Relaxed structures from a DFT study of Sn on Zn's site at the perfect basal screw dislocation in ZnO (P63mc)

They can include metastable forms and reference structures, such as a clean host or a free molecule. Learned potentials proposed many of the starting structures, and made any amorphous part.

The defect in the dipole's cell (O288SnZn287), relaxed in r2SCAN:
576
Lattice="16.8602 -15.5683 1.6174 16.7856 15.5684 -1.618 0 0 12.941" pbc="T T T"
Zn 10.489 8.096 -0.656
O 23.591 7.425 -0.64
Zn 23.595 5.463 -0.545
O 12.354 7.481 -0.467
Zn 21.731 8.099 -0.46
O 21.73 10.071 -0.459
Zn 12.364 10.678 -0.488
Zn 12.361 5.505 -0.394
O 17.977 7.477 -0.374
Zn 16.107 8.096 -0.377
O 16.112 10.071 -0.388
Zn 17.98 10.695 -0.378
O 16.107 4.881 -0.294
O 21.746 4.863 -0.332
Zn 17.971 5.505 -0.283
O 17.976 12.669 -0.304
Zn 16.108 13.282 -0.304
O 23.593 2.247 -0.204
O 12.334 2.285 -0.178
O 17.949 2.279 -0.113
Zn 16.082 2.91 -0.116
Zn 21.683 2.901 -0.133
O 16.118 -0.306 0.138
Zn 17.981 0.311 0.137
Zn 30.176 2.906 0.122
O 21.701 -0.329 0.193
Zn 12.374 0.325 0.2
O 3.939 2.29 0.203
O 17.983 -2.902 0.309
Zn 16.114 -2.278 0.302
Zn 23.543 0.198 0.297
O 26.383 2.253 0.309
O 12.379 -2.903 0.387
Zn 21.711 -2.316 0.394
O 10.531 -0.295 0.416
Zn 7.715 2.874 0.458
Zn 23.613 -4.855 0.647
O 23.602 -2.858 0.596
Zn 10.524 -2.257 0.587
O 7.715 4.853 0.585
Zn 26.438 5.5 0.608
O 10.522 -5.499 0.686
O 27.353 -5.488 0.936
Zn 6.799 -4.846 0.977
O 6.793 -2.874 1.016
Zn 27.369 -2.298 1.002
Zn 9.549 5.487 1.005
O 9.545 7.468 0.961
Zn 24.52 8.107 0.966
O 27.375 -0.315 1.129
O 24.578 4.744 1.139
O 13.301 10.075 1.133
O 29.222 -2.911 1.218
Zn 4.93 -2.266 1.226
O 13.302 4.883 1.224
O 15.166 7.48 1.241
O 20.781 7.482 1.153
Zn 13.297 8.098 1.151
Zn 18.909 8.105 1.243
O 18.918 10.077 1.24
Zn 15.172 10.686 1.23
Zn 20.784 10.701 1.156
Zn 6.782 0.363 1.288
O 9.487 2.255 1.256
O 18.909 4.88 1.337
Zn 15.166 5.505 1.323
Zn 20.764 5.518 1.261
O 15.167 12.663 1.312
Zn 18.912 13.294 1.316
O 4.94 -0.294 1.431
Zn 29.242 0.268 1.38
Sn 24.713 2.728 1.439
Zn 13.28 2.915 1.44
O 32.971 -0.312 1.474
Zn 1.193 0.317 1.487
O 15.145 2.289 1.502
O 20.725 2.267 1.461
Zn 18.858 2.91 1.508
O 15.234 -13.297 1.722
Zn 18.942 -12.653 1.741
O 13.319 -0.303 1.822
O 18.917 -0.312 1.76
Zn 15.179 0.319 1.754
Zn 20.774 0.311 1.817
O 29.287 2.233 1.767
Zn 4.882 2.923 1.823
O 18.948 -10.68 1.91
Zn 15.222 -10.065 1.91
O 15.182 -2.899 1.922
Zn 18.913 -2.286 1.927
Zn 27.546 2.938 1.93
O 13.351 -10.703 2.002
Zn 20.814 -10.054 1.997
O 15.195 -8.095 1.997
Zn 18.937 -7.471 2.001
O 18.932 -5.495 2.001
Zn 15.192 -4.87 2.004
O 20.784 -2.909 2.019
Zn 13.315 -2.272 2.003
O 24.568 -0.231 1.987
Zn 9.546 0.345 2.024
O 6.712 2.261 2.049
O 20.807 -8.078 2.098
Zn 13.335 -7.459 2.079
O 13.325 -5.492 2.102
Zn 20.8 -4.889 2.087
O 9.571 -2.885 2.209
Zn 24.552 -2.256 2.21
O 27.371 4.866 2.226
Zn 6.764 5.485 2.205
O 9.58 -8.122 2.281
Zn 24.553 -7.466 2.291
O 24.556 -5.478 2.265
Zn 9.587 -4.855 2.3
O 7.735 -5.496 2.595
Zn 26.41 -4.854 2.553
O 26.391 -2.858 2.627
Zn 7.743 -2.237 2.639
O 10.506 4.867 2.622
O 23.579 7.448 2.578
Zn 10.487 8.099 2.576
Zn 26.388 0.273 2.743
Zn 23.545 5.507 2.746
Zn 12.354 10.696 2.748
O 3.993 -2.894 2.841
Zn 30.162 -2.297 2.843
Zn 12.36 5.506 2.841
O 12.351 7.482 2.767
Zn 21.714 8.109 2.773
O 16.11 10.075 2.848
O 21.726 10.078 2.775
O 7.789 -0.267 2.866
Zn 10.481 2.906 2.873
O 16.103 4.883 2.941
O 21.698 4.888 2.889
O 17.975 7.481 2.861
Zn 16.104 8.1 2.859
Zn 17.978 10.698 2.858
O 17.974 12.672 2.931
Zn 16.106 13.285 2.931
O 30.161 -0.321 3.015
O 23.4 2.246 2.954
Zn 17.966 5.509 2.954
O 2.134 -0.303 3.102
Zn 3.996 0.34 3.055
Zn 32.03 0.302 3.091
O 12.335 2.285 3.056
O 17.942 2.284 3.132
O 26.038 2.299 3.097
Zn 16.074 2.913 3.123
Zn 21.554 2.937 3.102
Zn 16.152 -12.666 3.35
O 18.012 -13.285 3.361
O 16.116 -0.304 3.375
O 21.72 -0.319 3.441
Zn 12.375 0.325 3.435
Zn 17.979 0.315 3.376
O 3.941 2.29 3.439
Zn 30.172 2.917 3.412
O 16.145 -10.695 3.531
Zn 18.013 -10.063 3.529
O 17.982 -2.902 3.547
Zn 16.114 -2.275 3.539
O 21.755 -10.672 3.614
Zn 12.451 -10.036 3.623
O 17.999 -8.09 3.62
Zn 16.133 -7.467 3.614
O 16.126 -5.494 3.624
Zn 17.994 -4.877 3.619
O 12.379 -2.902 3.622
Zn 21.717 -2.301 3.636
Zn 23.56 0.267 3.624
O 12.392 -8.079 3.702
Zn 21.755 -7.471 3.715
O 21.753 -5.489 3.705
Zn 12.386 -4.871 3.718
O 10.531 -0.295 3.651
Zn 7.715 2.874 3.692
O 23.599 -2.865 3.834
Zn 10.525 -2.256 3.823
O 7.716 4.852 3.818
Zn 26.376 5.477 3.842
O 23.614 -8.1 3.908
Zn 10.527 -7.468 3.902
O 10.523 -5.499 3.919
Zn 23.611 -4.857 3.884
O 27.35 -5.486 4.163
Zn 6.798 -4.845 4.213
O 6.792 -2.872 4.25
Zn 9.55 5.485 4.239
O 9.546 7.466 4.194
Zn 24.519 8.105 4.2
Zn 27.35 -2.242 4.253
O 24.548 4.808 4.309
O 27.331 -0.237 4.38
O 20.778 7.488 4.391
Zn 13.296 8.1 4.383
O 13.3 10.077 4.359
Zn 20.783 10.702 4.394
O 29.197 -2.889 4.456
Zn 4.93 -2.266 4.461
Zn 6.782 0.362 4.524
O 9.487 2.255 4.49
O 13.302 4.882 4.458
Zn 20.756 5.525 4.519
O 15.165 7.481 4.476
Zn 18.906 8.108 4.48
O 18.917 10.08 4.475
Zn 15.168 10.693 4.464
O 15.159 12.67 4.545
Zn 29.208 0.31 4.619
Zn 24.471 2.86 4.56
O 18.901 4.884 4.575
Zn 15.166 5.507 4.56
Zn 18.912 13.294 4.55
O 4.941 -0.294 4.666
O 32.97 -0.31 4.707
Zn 1.192 0.317 4.721
O 15.142 2.289 4.742
O 20.706 2.27 4.725
Zn 13.278 2.915 4.676
Zn 18.846 2.915 4.762
O 15.221 -13.297 4.976
Zn 18.944 -12.653 4.98
O 18.916 -0.313 4.997
Zn 15.177 0.319 4.991
O 29.125 2.288 4.988
O 18.947 -10.681 5.148
O 13.318 -0.304 5.058
Zn 20.773 0.311 5.058
Zn 4.883 2.921 5.059
O 13.353 -10.693 5.245
Zn 15.226 -10.06 5.151
Zn 20.814 -10.056 5.232
O 15.195 -8.091 5.233
Zn 18.937 -7.47 5.237
O 18.933 -5.495 5.237
Zn 15.192 -4.869 5.241
O 15.181 -2.898 5.158
Zn 13.313 -2.273 5.239
Zn 18.916 -2.287 5.164
O 24.596 -0.281 5.242
O 20.806 -8.082 5.332
Zn 13.336 -7.454 5.322
O 13.325 -5.488 5.339
Zn 20.801 -4.886 5.323
O 20.786 -2.907 5.257
Zn 9.546 0.344 5.259
O 6.713 2.261 5.284
O 9.571 -2.885 5.443
Zn 27.385 2.979 5.387
Zn 6.764 5.48 5.44
O 9.577 -8.123 5.508
Zn 24.554 -7.472 5.525
O 24.556 -5.486 5.499
Zn 9.586 -4.856 5.534
Zn 24.553 -2.271 5.456
O 27.33 4.9 5.474
O 7.733 -5.495 5.828
Zn 26.412 -4.861 5.785
O 23.58 7.45 5.811
Zn 10.489 8.092 5.81
O 26.397 -2.873 5.859
Zn 7.742 -2.238 5.875
O 10.507 4.866 5.856
Zn 23.58 5.484 5.932
Zn 26.356 0.316 6.047
O 12.354 7.479 6.001
Zn 21.721 8.105 6.01
O 21.726 10.078 6.011
Zn 12.36 10.686 5.981
O 3.993 -2.892 6.076
Zn 30.156 -2.278 6.074
O 7.789 -0.268 6.101
O 23.494 2.23 6.142
Zn 10.481 2.905 6.109
O 21.717 4.879 6.118
Zn 12.362 5.503 6.077
O 17.975 7.482 6.098
Zn 16.104 8.101 6.094
O 16.109 10.075 6.079
Zn 17.978 10.697 6.094
O 30.151 -0.298 6.231
O 16.104 4.883 6.178
Zn 17.967 5.51 6.198
O 17.974 12.672 6.165
Zn 16.106 13.286 6.163
O 2.134 -0.302 6.336
Zn 3.996 0.338 6.291
Zn 32.025 0.306 6.322
O 12.335 2.285 6.293
Zn 21.655 2.913 6.325
O 17.936 2.282 6.381
Zn 16.072 2.913 6.363
O 18.012 -13.285 6.599
Zn 16.157 -12.661 6.592
O 16.115 -0.305 6.612
Zn 17.978 0.313 6.613
Zn 30.129 2.904 6.629
O 21.735 -0.318 6.673
Zn 12.373 0.324 6.671
O 3.942 2.289 6.675
O 16.146 -10.691 6.77
O 21.755 -10.674 6.85
Zn 18.014 -10.061 6.766
O 17.981 -2.902 6.783
Zn 16.113 -2.277 6.775
Zn 23.576 0.313 6.83
O 26.27 2.252 6.792
Zn 12.422 -10.039 6.855
O 12.385 -8.081 6.935
O 17.999 -8.088 6.856
Zn 16.132 -7.467 6.853
Zn 21.754 -7.476 6.95
O 16.125 -5.495 6.86
O 21.751 -5.496 6.939
Zn 17.994 -4.877 6.855
O 12.377 -2.903 6.859
Zn 21.728 -2.296 6.871
O 10.53 -0.296 6.887
Zn 7.716 2.872 6.928
Zn 12.382 -4.873 6.957
O 23.613 -8.106 7.142
Zn 10.517 -7.472 7.13
Zn 23.611 -4.872 7.12
O 23.599 -2.887 7.075
Zn 10.523 -2.258 7.059
O 7.715 4.85 7.055
Zn 26.356 5.505 7.111
O 10.52 -5.5 7.153
O 27.354 -5.494 7.396
Zn 6.798 -4.848 7.448
O 9.548 7.461 7.429
Zn 24.508 8.101 7.436
O 6.792 -2.874 7.485
Zn 27.359 -2.278 7.488
O 24.537 4.83 7.547
Zn 9.55 5.48 7.474
O 27.361 -0.302 7.629
O 20.783 7.479 7.626
Zn 13.3 8.092 7.618
O 13.305 10.068 7.594
Zn 20.785 10.699 7.631
O 29.215 -2.904 7.688
Zn 4.93 -2.268 7.697
O 9.487 2.254 7.726
Zn 24.505 2.862 7.714
O 13.304 4.882 7.694
Zn 20.779 5.51 7.744
O 15.169 7.478 7.712
Zn 18.913 8.102 7.716
O 18.918 10.076 7.71
Zn 15.173 10.688 7.7
Zn 6.783 0.36 7.76
O 18.916 4.883 7.81
Zn 15.169 5.504 7.799
O 15.171 12.663 7.78
Zn 18.913 13.293 7.785
O 4.941 -0.295 7.901
O 32.969 -0.308 7.934
Zn 29.212 0.306 7.862
O 20.74 2.273 7.946
Zn 13.279 2.914 7.914
Zn 1.192 0.318 7.954
O 15.143 2.289 7.983
Zn 18.878 2.912 7.989
O 15.189 -13.291 8.195
Zn 18.946 -12.653 8.216
O 18.925 -0.312 8.23
Zn 15.175 0.32 8.226
O 29.147 2.274 8.232
O 13.317 -0.304 8.293
Zn 20.784 0.315 8.282
Zn 4.884 2.921 8.294
O 18.949 -10.681 8.383
Zn 15.206 -10.066 8.384
O 15.179 -2.901 8.393
Zn 18.92 -2.286 8.397
Zn 27.302 2.894 8.446
O 13.334 -10.701 8.469
Zn 20.815 -10.058 8.469
O 15.188 -8.095 8.468
Zn 18.938 -7.471 8.473
O 18.934 -5.495 8.472
Zn 15.188 -4.873 8.476
O 20.788 -2.907 8.489
Zn 13.312 -2.273 8.474
O 24.612 -0.29 8.46
Zn 9.545 0.342 8.495
O 6.714 2.259 8.521
O 20.806 -8.084 8.569
Zn 13.325 -7.465 8.56
O 13.322 -5.496 8.576
Zn 20.802 -4.886 8.555
O 24.556 -5.499 8.735
O 9.57 -2.888 8.68
Zn 24.561 -2.274 8.68
O 27.326 4.847 8.703
Zn 6.765 5.48 8.678
O 9.576 -8.101 8.751
Zn 24.554 -7.483 8.76
Zn 9.584 -4.861 8.77
Zn 26.412 -4.88 9.02
Zn 10.49 8.086 9.046
O 7.73 -5.495 9.066
O 26.396 -2.898 9.096
Zn 7.741 -2.242 9.111
O 10.506 4.866 9.094
O 23.582 7.447 9.056
Zn 23.589 5.476 9.168
O 12.356 7.476 9.237
Zn 21.723 8.098 9.246
O 21.725 10.072 9.247
Zn 12.365 10.674 9.215
O 3.993 -2.894 9.312
Zn 30.166 -2.29 9.306
O 7.788 -0.27 9.338
Zn 26.377 0.305 9.263
Zn 10.48 2.904 9.345
Zn 12.361 5.501 9.312
O 17.981 7.476 9.335
Zn 16.11 8.095 9.329
O 16.113 10.07 9.315
Zn 17.981 10.694 9.33
O 23.524 2.24 9.368
O 16.114 4.881 9.414
O 21.726 4.879 9.361
Zn 17.981 5.504 9.433
O 17.979 12.668 9.401
Zn 16.111 13.283 9.398
O 30.17 -0.314 9.464
Zn 3.997 0.338 9.525
O 12.333 2.284 9.529
Zn 21.684 2.912 9.549
O 2.134 -0.302 9.568
Zn 32.035 0.307 9.556
O 17.958 2.284 9.612
Zn 16.09 2.91 9.597
O 18.002 -13.283 9.828
Zn 16.142 -12.663 9.812
O 16.116 -0.306 9.844
Zn 17.978 0.314 9.841
Zn 30.128 2.9 9.842
O 21.743 -0.317 9.903
Zn 12.373 0.324 9.907
O 3.94 2.289 9.908
O 16.14 -10.693 9.997
Zn 18.008 -10.063 9.998
O 17.981 -2.903 10.014
Zn 16.113 -2.278 10.008
Zn 23.585 0.317 10.024
O 26.312 2.224 10.049
O 21.756 -10.674 10.086
Zn 12.399 -10.07 10.091
O 17.997 -8.089 10.09
Zn 16.129 -7.47 10.085
O 16.124 -5.497 10.094
Zn 17.992 -4.878 10.088
O 12.378 -2.903 10.094
Zn 21.731 -2.297 10.1
O 10.53 -0.297 10.123
O 12.38 -8.101 10.173
Zn 21.755 -7.478 10.184
O 21.751 -5.497 10.172
Zn 12.383 -4.872 10.191
Zn 7.715 2.873 10.165
O 23.601 -2.888 10.303
Zn 10.523 -2.26 10.294
O 7.716 4.851 10.292
Zn 26.379 5.487 10.324
O 23.614 -8.106 10.381
Zn 10.522 -7.468 10.371
O 10.521 -5.497 10.392
Zn 23.611 -4.874 10.35
O 27.357 -5.501 10.635
Zn 6.797 -4.853 10.686
O 6.792 -2.878 10.722
Zn 27.372 -2.3 10.709
Zn 9.55 5.484 10.712
O 9.547 7.466 10.668
Zn 24.515 8.093 10.675
O 27.386 -0.325 10.848
O 24.554 4.819 10.8
O 13.306 10.067 10.834
O 29.225 -2.918 10.921
Zn 4.93 -2.269 10.933
Zn 24.572 2.855 10.9
O 13.304 4.882 10.93
O 15.169 7.477 10.946
O 20.789 7.472 10.868
Zn 13.3 8.09 10.855
O 18.92 10.073 10.947
Zn 15.175 10.684 10.935
Zn 20.786 10.698 10.866
Zn 6.781 0.361 10.994
O 9.486 2.255 10.962
O 18.928 4.877 11.05
Zn 15.169 5.502 11.029
Zn 20.789 5.504 10.983
Zn 18.919 8.1 10.952
O 15.176 12.659 11.016
Zn 18.913 13.293 11.021
O 4.94 -0.296 11.137
Zn 29.236 0.294 11.09
Zn 13.28 2.914 11.147
O 32.976 -0.312 11.169
Zn 1.198 0.318 11.189
O 15.144 2.288 11.209
O 20.78 2.274 11.188
Zn 18.902 2.906 11.222
O 15.199 -13.291 11.428
Zn 18.944 -12.652 11.443
O 13.319 -0.304 11.528
O 18.919 -0.313 11.46
Zn 15.178 0.319 11.46
Zn 20.773 0.31 11.499
O 29.195 2.258 11.473
Zn 4.881 2.923 11.529
O 18.948 -10.68 11.614
Zn 15.208 -10.068 11.615
O 15.18 -2.902 11.627
Zn 18.916 -2.288 11.629
Zn 27.368 2.909 11.593
O 13.341 -10.704 11.703
Zn 20.814 -10.055 11.704
O 15.19 -8.096 11.703
Zn 18.937 -7.472 11.706
O 18.932 -5.496 11.706
Zn 15.188 -4.874 11.71
O 20.785 -2.911 11.715
Zn 13.314 -2.272 11.709
O 24.614 -0.281 11.684
Zn 9.545 0.344 11.73
O 20.807 -8.08 11.805
Zn 13.326 -7.47 11.787
O 13.322 -5.5 11.809
Zn 20.801 -4.891 11.787
O 6.711 2.26 11.755
O 9.57 -2.888 11.916
Zn 24.57 -2.286 11.898
O 27.348 4.847 11.931
Zn 6.763 5.485 11.913
O 9.581 -8.116 11.988
Zn 24.553 -7.475 11.997
O 24.554 -5.489 11.973
Zn 9.582 -4.86 12.007
O 7.732 -5.503 12.304
Zn 26.414 -4.882 12.255
O 26.4 -2.895 12.326
Zn 7.741 -2.239 12.345
O 10.506 4.867 12.329
O 3.994 -2.896 12.548
Zn 30.171 -2.301 12.539
Zn 26.403 0.274 12.453
O 7.788 -0.269 12.572
Zn 10.481 2.906 12.58
O 30.181 -0.327 12.701
O 2.133 -0.303 12.807
Zn 3.995 0.34 12.761
Zn 32.045 0.303 12.791
Zn 16.154 -12.662 13.038
O 18.013 -13.284 13.061
O 16.144 -10.692 13.23
Zn 18.012 -10.063 13.232
O 21.755 -10.673 13.321
Zn 12.423 -10.063 13.324
O 17.998 -8.089 13.325
Zn 16.131 -7.469 13.317
O 16.125 -5.496 13.329
Zn 17.993 -4.877 13.323
O 12.386 -8.097 13.41
Zn 21.755 -7.469 13.42
O 21.754 -5.485 13.409
Zn 12.385 -4.872 13.423
O 23.614 -8.101 13.617
Zn 10.526 -7.468 13.601
